Computed values

luzonite Ga₃AlAs₄ (P4̄3m), K_Ga, alloy with an ordered atomic arrangement by r²SCAN with HSE06 band edges (remark: such peaks were too low in GaN) -> emission maximum assuming radiative hole capture by a center of charge -2 0.67 eV
MgZnSe₂ (P4̄m2), Ta_Zn, alloy with an ordered atomic arrangement by r²SCAN+rVV10 with HSE06 band edges (remark: such peaks were too low in GaN) -> emission maximum assuming radiative electron capture by a center of charge +2 1.33 eV
InAlP₂ (P4̄m2), Na_In by r²SCAN with HSE06 band edges (remark: such peaks were too low in GaN) -> emission maximum assuming radiative electron capture by a center of charge -1 1.09 eV
HfZrO4 (P-1), Pd on Hf's site, an ordered alloy by r²SCAN with HSE06 band edges (remark: a charge may not be stable; such peaks were too low in GaN) -> emission maximum assuming radiative electron capture by a center of charge -1 1.00 eV
tetragonal BaTiO3 (P4mm), interstitial Mn by r²SCAN with HSE06 band edges (remark: the perfect host is probably unstable at 0 K; a lower state may be missing; such peaks were too low in GaN) -> emission maximum assuming radiative hole capture by a center of charge +2 2.33 eV
Ge4SeS3 (P-1), In on Ge's site, an ordered alloy, on the 2i site with 3 S neighbours at a mean 2.44 Å by r²SCAN+rVV10 with HSE06 band edges (remark: such peaks were too low in GaN; this method missed its lab check on levels) -> emission maximum assuming radiative electron capture by a center of charge 0 0.78 eV
MgZn₇Se₈ (F4̄3m), C_Zn, ordered alloy, 24g Wyckoff site, 4-fold Se coordination, average bond length 2.46 Å by r²SCAN with HSE06 band edges (remark: such peaks were too low in GaN) -> emission maximum assuming radiative hole capture by a center of charge 0 0.71 eV
hexagonal cadmium sulfide, Re_Cd by r²SCAN+rVV10 with HSE06 band edges (remark: such peaks were too low in GaN) -> emission maximum assuming radiative electron capture by a center of charge +2 1.01 eV
cubic strontium titanate (Pm3̄m), Pdᵢ by r²SCAN with HSE06 band edges + a polaron self-interaction correction (remark: a lower state may be missing; such peaks were too low in GaN) -> emission maximum assuming radiative hole capture by a center of charge +1 1.47 eV
silicon carbodiimide nitride (Aea2), Er_Si by r²SCAN with HSE06 band edges + a polaron self-interaction correction (remark: such peaks were too low in GaN; this method missed its lab check on levels) -> emission maximum assuming radiative electron capture by a center of charge 0 3.70 eV
alpha-Ga2O3 (R-3c), Re on Ga's site by r²SCAN with HSE06 band edges (remark: such peaks were too low in GaN) -> emission maximum assuming radiative electron capture by a center of charge +2 1.46 eV
alpha-Al2O3 (R-3c), Si on O's site by r²SCAN with HSE06 band edges (remark: an unsure finite-size correction; such peaks were too low in GaN) -> emission maximum assuming radiative hole capture by a center of charge +3 2.52 eV
orthorhombic germanium selenide, Pt_Ge by r²SCAN+rVV10 with HSE06 band edges (remark: such peaks were too low in GaN) -> emission maximum assuming radiative electron capture by a center of charge -1 0.67 eV
YAG (Y3Al5O12) (Ia-3d), Bi on Y's site by r²SCAN with HSE06 band edges (remark: such peaks were too low in GaN) -> emission maximum assuming radiative electron capture by a center of charge +1 3.82 eV
InAl₃As₄ (P4̄3m), Au_In, alloy with an ordered atomic arrangement by r²SCAN with HSE06 band edges (remark: such peaks were too low in GaN) -> emission maximum assuming radiative hole capture by a center of charge -2 1.04 eV
rutile magnesium fluoride, Mn_Mg by r²SCAN with HSE06 band edges (remark: such peaks were too low in GaN; this method missed its lab check on levels) -> emission maximum assuming radiative electron capture by a center of charge +1 3.51 eV
YAl3N4 (Cm), Be on Al's site, an ordered alloy, on the 2a site with 4 N neighbours at a mean 1.92 Å by r²SCAN with HSE06 band edges (remark: such peaks were too low in GaN; this method missed its lab check on levels) -> emission maximum assuming radiative electron capture by a center of charge 0 1.77 eV
GaAl₇N₈ (Cm), Pb_Ga, alloy with an ordered atomic arrangement by r²SCAN with HSE06 band edges (remark: such peaks were too low in GaN; this method missed its lab check on levels) -> emission maximum assuming radiative hole capture by a center of charge 0 2.62 eV
Ga₃AlP₄ (P4̄3m), Ta_Al, alloy with an ordered atomic arrangement by r²SCAN with HSE06 band edges (remark: such peaks were too low in GaN) -> emission maximum assuming radiative electron capture by a center of charge +1 1.23 eV
rhombohedral lanthanum aluminate, W_La by r²SCAN with HSE06 band edges (remark: such peaks were too low in GaN) -> emission maximum assuming radiative hole capture by a center of charge +2 1.12 eV
cubic dysprosium oxide, Ce_Dy, substitutional site 8a, coordination number 6 with O ligands, mean bond length at the site 2.28 Å by r²SCAN with HSE06 band edges (remark: such peaks were too low in GaN; not checked against measurements) -> emission maximum assuming radiative hole capture by a center of charge 0 2.34 eV
MgZn3Se4 (P-43m), Hf on Mg's site, an ordered alloy by r²SCAN with HSE06 band edges + a polaron self-interaction correction (remark: such peaks were too low in GaN) -> emission maximum assuming radiative hole capture by a center of charge +1 1.48 eV
C-type lanthanum oxide, N_O by r²SCAN with HSE06 band edges (remark: such peaks were too low in GaN; this method missed its lab check on levels) -> emission maximum assuming radiative electron capture by a center of charge 0 1.82 eV
stibnite antimony trisulfide, Si_S, 4c site, 3-fold coordinated by antimony, average site–Sb distance 2.75 Å by r²SCAN+rVV10 with HSE06 band edges (remark: such peaks were too low in GaN) -> emission maximum assuming radiative hole capture by a center of charge -2 0.56 eV
zinc-blende AlP (F-43m), interstitial Pt by r²SCAN with HSE06 band edges (remark: a lower state may be missing; such peaks were too low in GaN) -> emission maximum assuming radiative electron capture by a center of charge +1 1.35 eV
ScAl₇N₈ (Cm), Pb_Al, alloy with ordered site occupancy, 2a crystallographic site with 4 adjacent nitrogen atoms, 1.91 Å away on average by r²SCAN with HSE06 band edges (remark: such peaks were too low in GaN; this method missed its lab check on levels) -> emission maximum assuming radiative hole capture by a center of charge 0 2.24 eV
3R-MoS2 (R3m), Ag on Mo's site by r²SCAN+rVV10 with HSE06 band edges (remark: such peaks were too low in GaN) -> emission maximum assuming radiative electron capture by a center of charge 0 0.81 eV
Al₇BN₈ (Cm), Co_B, alloy with an ordered atomic arrangement by r²SCAN with HSE06 band edges (remark: such peaks were too low in GaN; this method missed its lab check on levels) -> emission maximum assuming radiative electron capture by a center of charge 0 2.45 eV